DFT results

DFT-r2SCAN gives Ca2Pd3Ga4Si (P-4m2, #115) an average Bader volume per Ca atom of 13.9 Å³, an average Bader volume per Pd atom of 23.2 Å³, an average Bader volume per Ga atom of 17.1 Å³ and an average Bader volume per Si atom of 20.1 Å³.
DFT-r2SCAN predicts that Sc3Pt2 (R-3, #148) has a calculated band gap including spin-orbit coupling of 0.00 eV.